{"formula": "WTiO4", "sg": "Imm2", "case": "Sc substituting for Ti, 1 in 4", "xc": "rev-vdW-DF2", "density of states N(E) averaged over approximately EF ± 0.4 eV [states/eV per atom]": 0.302}
{"formula": "tetragonal Hf₂CuSb₃", "sg": "P4̄m2", "case": "neutral vacant Sb site (5-fold site), 24-site supercell", "xc": "DFT-PBE", "density of states N(E) averaged over approximately EF ± 0.4 eV [states/eV per atom]": 0.596}
{"formula": "pyrite iridium oxide", "case": "P-on-O substitution, doped with 6.25% phosphorus", "xc": "DFT-r2SCAN", "density of states N(E) averaged over approximately EF ± 0.4 eV [states/eV per atom]": 0.587}
{"formula": "orthorhombic NbTi₃C₂", "sg": "Imm2", "case": "neutral vacant Ti site (site 3 of 3), 24-site supercell", "xc": "DFT-r2SCAN", "density of states N(E) averaged over approximately EF ± 0.4 eV [states/eV per atom]": 0.575}
{"formula": "B20 BeAu", "case": "neutral interstitial B, 32-site supercell", "xc": "DFT-PBEsol", "density of states N(E) averaged over approximately EF ± 0.4 eV [states/eV per atom]": 0.147}
{"formula": "rock-salt scandium nitride", "sg": "Fm3̄m", "case": "O-on-N substitution, 1 in every 16 substituted", "xc": "DFT-PBEsol", "density of states N(E) averaged over approximately EF ± 0.4 eV [states/eV per atom]": 0.070}
{"formula": "NbSSe", "case": "2D sheet", "xc": "DFT-PBE", "remark": "doubtful", "density of states N(E) averaged over approximately EF ± 0.4 eV [states/eV per atom]": 0.688}
{"formula": "LuLaPt2Bi2", "sg": "R3m", "xc": "DFT-PBE", "density of states N(E) averaged over approximately EF ± 0.4 eV [states/eV per atom]": 0.102}